tetragonal Ag2CdGeS4 (I-42m, #121) | HSE06 hybrid DFT | calculated direct band gap: 1.64 eV [observed: Ag2CdGeS4 (orthorhombic, Pna2_1, Pna21): band gap 2.32 eV]
tetragonal ScAlTeO6 (P4_2nm, #102) | HSEsol | calculated direct band gap: 4.58 eV | calculated band gap with SOC: 4.58 eV | ρ_calc: 5.23 g/cc | E_hull (compound itself excluded from the hull): 47 meV per atom